Calculations on WHfK2F12 (space group Cmmm, No. 65) with LDA yield a density of 4.421 g/cm³, a mean distance to the nearest neighbour of 1.975 Å, a lattice constant a of 7.228 Å, a lattice constant b of 7.596 Å, a lattice constant c of 9.145 Å and a mean distance from the Hf site to its 6 nearest neighbours of 1.987 Å.

With GGA-PBE, we obtain for Ti3ZrO8 (space group C222, No. 21) a density of 4.042 g/cm³, a mean distance to the nearest neighbour of 1.956 Å, a lattice constant a of 5.448 Å, a lattice constant b of 10.03 Å, a lattice constant c of 5.456 Å and a mean distance from the Zr site to its 6 nearest neighbours of 2.083 Å.